First-principles data

r2SCAN+rVV10 run on C10H12CuN6S2 (P21/c) finished: conduction-band effective mass = 23.00 m0
r2SCAN+U+rVV10 run on trigonal CsAgMoCl₆ (P312) finished: conduction-band effective mass = 1.60 m0
r2SCAN+rVV10 run on Cd(CH4N2S)2(SCN)2 (P-1) finished: conduction-band effective mass = 2.50 m0
r2SCAN+rVV10 run on C5H10F2N2 (C2/c) finished: conduction-band effective mass = 2.10 m0